r²SCAN+rVV10 predicts that orthorhombic RbLiBr₂ (Cmcm) has a magnetization M of 0.00 μ_B/atom.

r²SCAN+rVV10 predicts that the (110) surface plane of orthorhombic Ag₂HgTeBr₂ (Cmc2₁) has a surface energy of 0.26 J m⁻².

r²SCAN gives orthorhombic CrZrN₂ (Pnma) a heat of formation of -1.38 eV/atom.

r²SCAN predicts that Y3PSe2 (Immm) has a mass per unit volume of 5.35 g cm⁻³, a signed distance to the hull of all other phases (positive above) of 3 meV per atom, a cohesive energy per atom of 5.52 eV/atom and a D(EF) of 0.36 per eV per atom.